Computed values

Compound; Space group; Case; Functional; Remark; Result
a-InGaZnO₄ (6.9 OH/nm²); -; "band of the bend of OH bonded to In and Zr (the higher in wavenumber of 2 such; one mode per cell) at the reacting site before the step O-ZrCl3* + H2O → O-ZrCl2(OH)* + HCl (earlier: ZrCl4 binds at O-H and loses Cl as HCl), 1.2 nm² cell"; DFT-PBEsol; "not checked against measurements; one small patch, and a learned potential made the glass; other bonds also changed, which the equation doesn't show; rough, from few k-points"; infrared band strength per cell, summed over the two in-plane axes 78 km/mol
HCl adsorbed on a silicon-terminated Mo₃Si(110) slab precovered with 11.8 oxygen atoms per nm²; -; 1.35 nm² cell; optB88-vdW//rev-vdW-DF2; "the same calculation in rev-vdW-DF2 missed its lab check on clean surfaces; the surface itself rearranges; an adsorbed state may be short-lived; the layer has a lower arrangement that the search missed"; "E_ads (negative if bound) -0.42 eV; change in adsorption energy relative to the clean surface (positive = weaker binding) -0.12 eV"
reaction MoO(PhEt)* → MoO* + PhEt* on Mo(110); -; PhEt: ethylbenzene; harmonic transition-state theory on optB88-vdW//rev-vdW-DF2; "the same calculation in rev-vdW-DF2 missed its lab check on barriers; an adsorbate's ring lies on the surface, and has nearly left its metal; the saddle has no imaginary mode on a rigid slab"; "log10 of the rate constant of the forward reaction in s⁻¹ at 200 °C 6.3; log10 of the rate constant of the forward reaction in s⁻¹ at 300 °C 7.4; log10 of the rate constant of the forward reaction in s⁻¹ at 400 °C 8.2"
Si₀.₅Ge₀.₅(100) (2×1) reconstruction with one Cl on each atom of the dimers; -; "etch step (*Ge)2SiCl2 + Cl(g) → (*Ge)SiCl3 + *Ge• (Cl• breaking the Si-Ge back bond, from the Si side; once the site has reacted with 1 Cl2), at a site where one Si atom starts bonded to Cl at 2.03, Cl at 2.09, Ge at 2.37, Ge at 2.43 Å, 1.22 nm² cell"; rev-vdW-DF2//r2SCAN+rVV10; "not checked against measurements; includes the strain of a crowded layer; one random arrangement of the alloy; without the halogen atom's spin-orbit coupling"; E_ads before reaction (negative = bound) -0.59 eV
amorphous In-Ga-Zn-O (In:Ga:Zn = 1:1:4); -; "Zn atom (neighbours O at 1.95, 1.97, 2.04 and 2.05 Å; nearest metal Zn at 2.84 Å; 6.15 Å from the defect) at an O vacancy holding one H (charge 0; as H on metal; the missing O was bonded to 1 In and 2 Zn; nearest metals Zn at 1.8 Å, Zn at 1.9 Å, In at 2.5 Å, Zn at 2.8 Å and In at 3.0 Å)"; LAK on r2SCAN geometries; "not checked against measurements; a learned potential made the glass; the isotropic part lacks core polarization; this form is never the stable one in HSE06"; "Fermi contact term a_iso for ⁶⁷Zn 7.3 MHz; principal value of A(⁶⁷Zn) with the smallest magnitude 6.6 MHz; intermediate-magnitude principal value of the ⁶⁷Zn hyperfine tensor 6.7 MHz; ⁶⁷Zn hyperfine coupling Azz (largest-magnitude principal value) 8.5 MHz"
the B20 CoSi(001) / 7 atomic planes of N-terminated rock-salt TaN(111) / B20 CoSi(001) junction; -; listed from the bottom up, matched at 5:12:5 surface cells, strained by up to 2.7%, each crystal's close-packed rows turned from the last one's by 7° then 7°; DFT-PBEsol; "the same calculation in r2SCAN missed its lab check; an idealized interface; a layer is distorted or partly rebuilt; counted to the lower form of the bare face"; "W_adh (lower CoSi/TaN interface) 1.19 J/m²; work of adhesion between the TaN and the upper CoSi 1.33 J/m²"
rhombohedral barium titanate; R3m, #160; Ag_Ti defect; r2SCAN with HSE06 band edges; such peaks were too low in GaN; emission peak energy for radiative hole capture in charge state -3 1.50 eV
monoclinic HfO2; P21/c; Nb on Hf's site next to Si on Hf's site, net spin 2 μB at charge -1 and 1 μB at charge -2, in a metastable form at charge -2; DFT-HSE06; such barriers missed their lab check, and real ones can be far lower; classical barrier to electron trapping by the defect in charge state -1, from configuration-coordinate curves 0.08 eV
ditantalum nitride; P3̄m1, #164; freestanding nanowire (growth direction [0001], diameter 0.65 nm), 12 atoms per repeat, as Ta8N4; PBEsol + non-self-consistent spin-orbit coupling on rescaled r2SCAN geometries; run without spin, though it may be magnetic; density of states at the Fermi level 1.03 states/(eV atom)
α-cristobalite SiO₂(101) with a single-silanol density of 4.9 nm⁻²; -; "band of the rock of CH3 bonded to N (mixed with the antisymmetric N-C stretch of CH3 bonded to N; the 2nd highest in wavenumber of 3 such; 8 modes per cell) at the reacting site before the step O-Mo(NMe2)3* → O-MoH(NMe2)2* + MeN=CH2 (earlier: Mo(NMe2)4 binds at O-H and loses NMe2 as HNMe2), 1.6 nm² cell"; rev-vdW-DF2; not checked against measurements; integrated IR absorption intensity per cell, polarised along the surface normal 97 km/mol
wurtzite AlN; P63mc; C on N's site next to Zr on Al's site, charge -1, spin 1/2, about Cs symmetry, nucleus: N with 4 Al at 1.89 to 1.91 Å, 3.52 Å from the atom with the most spin; DD-PBE0 on HSE06 geometries; -; "¹⁴N NQCC -0.14 MHz; N↑ − N↓ in the atom's Voronoi cell 0.018 electrons"
beta-silicon nitride; P6₃/m, #176; Mg_Si–Ti_Si center, charge -1, C1 symmetry, local vibrational mode: the highest of 4, mostly of atoms other than the defect's Mg; RPBE at r2SCAN's lattice; -; wave number within the harmonic approximation 1189 1/cm
decomposition of surface-bound CH₃CH₂OH to surface-bound CH₂CH₂OH and H on Rh(111) with 3.0 coadsorbed PF₃ per nm²; -; 1.01 nm² cell; rev-vdW-DF2; this method missed its lab check on clean surfaces' barriers; "activation energy from the adsorbed reactant 0.63 eV; reverse reaction barrier with respect to separately adsorbed products 0.65 eV; transition-state energy relative to that on the clean surface, both referenced to the gas phase -0.12 eV"
reaction Ir(Me-amd)(CO)2* → Ir(Me-amd)(CO)* + CO* on Ir(111) precovered with 5.6 CO per nm²; -; 1.61 nm² cell, Me-amd: N,N'-dimethylacetamidinate; harmonic transition-state theory on r2SCAN+rVV10//rev-vdW-DF2; "the same calculation in rev-vdW-DF2 missed its lab check on clean surfaces' barriers; the barrier may be too high, as the path starts above the reactants' lowest state; may be too fast, as any rise to the separated fragments isn't counted"; "log10 of the rate constant of the forward reaction in s⁻¹ at 200 °C 10.2; log10 of the rate constant of the forward reaction in s⁻¹ at 300 °C 10.7; log10 of the rate constant of the forward reaction in s⁻¹ at 400 °C 11.1; log10(reaction probability per collision from the gas) at 300 °C, site blocking by the layer ignored 0.0"
iridium monosilicide; Pnma, #62; free-standing (001) nanofilm (thickness 1.88 nm), 24 atomic layers, both faces Si-terminated and cut 0.89 Å above the next Ir layer, 300 K, current along [010]; PBEsol on rescaled r2SCAN geometries; not checked against measurements; "width-normalised ballistic conductance for a chemical potential shift of -0.2 eV 13.8 G₀/nm; width-normalised ballistic conductance for a chemical potential shift of -0.1 eV 14.7 G₀/nm; width-normalised ballistic conductance for a chemical potential shift of +0.1 eV 15.6 G₀/nm; width-normalised ballistic conductance for a chemical potential shift of +0.2 eV 15.8 G₀/nm"
amorphous Ga-Zn oxide (Ga:Zn = 2:1); -; "O atom (bonded to 2 Ga and 1 Zn; 3.63 Å from the defect) at an O vacancy holding two H (charge +2; as one H on metal and a hydroxyl; the missing O was bonded to 2 Ga and 1 Zn; nearest metals Ga at 1.7 Å, Zn at 2.0 Å, Ga at 2.5 Å, Zn at 2.9 Å and Ga at 3.1 Å)"; HSE06 on r2SCAN geometries; "such values missed their lab check; a learned potential made the glass; includes a lasting rearrangement of the glass"; ¹⁷O quadrupolar coupling constant C_Q 6.16 MHz
carbon adatom on rhenium (0001); -; -; RPBE; not checked against measurements; energy change on adsorbing an isolated atom on the surface (negative if bound) -7.260 eV
β-gallium oxide; C2/m, #12; Be_Ga–Liᵢ center, charge 0, at a 4-fold site of Ga, Cs symmetry, local vibrational mode: the 2nd highest of 2, shared by the defect's Li and Be; DFT-r2SCAN; -; "mode kinetic energy fraction on the defect Be 0.50; mode kinetic energy fraction on the defect Li 0.23; normalized kinetic energy distribution (KED) weight in the mode for a neighboring O atom 1.59 Å away from the defect's Be 0.08; kinetic energy distribution (KED) fraction for the more strongly contributing of 2 O atoms located 1.55 Å from the defect Be 0.05; fractional contribution to the mode's kinetic energy from the smaller contributor of 2 oxygen atoms 1.55 Å from the defect's beryllium 0.05"
OH-terminated amorphous Al₂O₃ (7.2 OH nm⁻²); -; W atom (bonded to 4 N, and to O of the surface) of intact adsorbed W(NtBu)2(NMe2)2, coverage 0.45 per nm²; PBEsol ΔSCF on r2SCAN+rVV10 geometries; "its lab check passed, but had no case like this; one small patch, and a learned potential made the glass; the surface is metastable, as it has a lower form; its calibration, in a metal, may not carry over; at best metastable, as a reacted form is lower; less sure for a transition metal in a compound"; W 4f7/2 BE (vs. E_vac of the adsorbate-free surface, one-point calibration to experiment) 38.33 eV
amorphous oxide of In and Zn in the atomic ratio 5:1; -; "In atom (bonded to 5 O; 2.69 Å from the defect) at an O vacancy holding two H (charge +2; as one H on metal and a hydroxyl; the missing O was bonded to 3 In; nearest metals In at 1.9 Å, In at 2.2 Å, In at 2.7 Å, In at 3.1 Å and In at 3.3 Å)"; LAK on r2SCAN geometries; "such values missed their lab check, which had only other elements; a learned potential made the glass"; ¹¹⁵In nuclear quadrupole coupling constant (C_Q) 189 MHz
bare rutile GeO₂(110); -; ordered monolayer of the alcohol C4H10O (R-OH → RO* + H*, R = butyl, H* on a surface anion), 3.74 molecules per nm², 2 per cell; optB88-vdW on rev-vdW-DF2 geometries; "this kind of calculation missed its lab check; sensitive to the slab's thickness; such changes were mostly too negative; protons moved, so the layer isn't quite the equation's product"; coating-induced vacuum level shift without band bending -2.29 eV
diamond cubic silicon; -; Pt_Si–Oᵢ center, in its lowest form at each charge; DFT-r2SCAN; -; "acceptor level (0/-1) above Ev 0.73 eV; dε(0/-1)/dP, referenced to the VBM 2 meV/GPa; pressure coefficient of the depth of the (0/-1) charge transition level below the conduction band edge -20 meV/GPa"
amorphous In-Ga-Zn oxide (In:Ga:Zn = 1:3:2); -; O atom (bonded to 1 In, 2 Ga and 1 Zn at 1.83 to 2.33 Å), defect-free, quenched sample 8; HSE06 on r2SCAN geometries; "such values missed their lab check; a learned potential made the glass"; ¹⁷O quadrupolar coupling constant C_Q 2.25 MHz
hafnium diboride; P6/mmm, #191; Wᵢ defect; PBEsol on r2SCAN geometries; "not checked against measurements; may not be converged with the cell's size; it pushes an atom of B off its site"; solution energy of W relative to bulk W 13.76 eV
2H-MoS2; P63/mmc; K on Mo's site; DFT-HSE06; "not converged with the cell's size; a lower state may be missing"; double acceptor level (-1/-2) below Ec 0.71 eV
amorphous In-Ga-Zn-O (In:Ga:Zn = 2:1:3); -; "O atom (bonded to 1 In and 3 Zn; 3.22 Å from the defect) at an O vacancy (charge 0; the missing O was bonded to 2 In, 1 Ga and 1 Zn; nearest metals In at 1.7 Å, Zn at 1.9 Å, Ga at 2.1 Å, In at 2.7 Å and Zn at 3.7 Å)"; DFT-r2SCAN; "not checked against measurements; a learned potential made the glass; with the core hole its sign may differ"; "initial-state oxygen 1s core-electron binding energy minus its mean value in the film without defects -0.13 eV; initial-state ΔBE(O 1s) vs. the same atom without the defect -0.21 eV"
amorphous oxide of In and Ga in the atomic ratio 1:5; -; "O atom (bonded to 3 Ga; 2.38 Å from the defect) at an O vacancy holding two H (charge 0; as two H on metals; the missing O was bonded to 3 Ga; nearest metals Ga at 1.9 Å, Ga at 1.9 Å, Ga at 2.1 Å, Ga at 3.1 Å and Ga at 3.6 Å)"; HSE06 on r2SCAN geometries; "such values missed their lab check; a learned potential made the glass"; ¹⁷O quadrupolar coupling constant C_Q 6.21 MHz
GaF3(01-12) at its fivefold site; -; reaction Ga(PEt3)* + 3 F* → Ga vacancy + GaF3(PEt3)(g) at a top Ga atom (originally bonded to 5 F), 2.01 nm² cell; HSE06-D3(BJ)//r2SCAN+rVV10; "not checked against measurements; a state may be metastable"; E_des(etch product) 4.74 eV
amorphous oxide of In and Zn in the atomic ratio 1:2; -; "Zn atom (bonded to 4 O; 2.83 Å from the defect) at an O vacancy holding two H (charge +2; as one H on metal and a hydroxyl; the missing O was bonded to 1 In and 3 Zn; nearest metals Zn at 1.9 Å, Zn at 2.0 Å, In at 2.2 Å, Zn at 2.2 Å and Zn at 2.8 Å)"; DFT-r2SCAN; "such values missed their lab check; a learned potential made the glass"; "⁶⁷Zn NMR quadrupolar coupling parameter C_Q 30.8 MHz; quadrupolar asymmetry parameter ηQ 0.33"
hydroxylated monoclinic ZrO₂(001) surface bearing 7.5 bridging OH per nm²; -; "reaction O-H* + O-Ta(NMe2)4* → (O)2Ta(NMe2)3* + HNMe2 (later ligand exchange; following O-H* + Ta(NMe2)5 → O-Ta(NMe2)4* + HNMe2; the grafted Ta is bonded to two O of the surface), 1.07 nm² cell"; rev-vdW-DF2//r2SCAN+rVV10; "not checked against measurements; other bonds change too"; "ΔE_rxn (to separated products) -0.02 eV; energy required to desorb the gaseous product 0.53 eV"
interstitial H near the interface of HfO2/SiO2 on Si(001) (model 2); -; 0.6 Å into the Si from interface 4, the lower (001) face of Si against SiO2, bonded to 1 O at charge +1, bonded to 1 Hf + 1 Si at charge -1; HISS; "one site in one model; one charge is only metastable; its depth differs with its charge; the same calculation in HSE06 missed its lab check"; +1/0 trap level above the silicon valence band edge 2.10 eV
aqueous cleavage of the Si-O bond of Si(OSiH3)2(O⁻)-OSiH3 (a cluster model of SiO2 in an alkali) by water; -; 3 further explicit waters, in pure water, associative path; LC-ωPBE-D3(BJ)/SMD//B3LYP-D4; this method missed its lab check; "ΔG of the reactant complex vs. separated reactants (25 °C) -23.4 kJ/mol; G(TS1) − G(separated reactants) for Si–O bond formation with H transfer at 25 °C 51.3 kJ/mol; Gibbs free energy change for forming the intermediate adduct from the separated reactants at 25 °C 5.1 kJ/mol; Gibbs free energy change ΔG on going from the separated reactants to the second TS (Si–O scission) at 25 °C 34.9 kJ/mol; free energy of the product complex with respect to the isolated reactants at 25 °C -11.5 kJ/mol"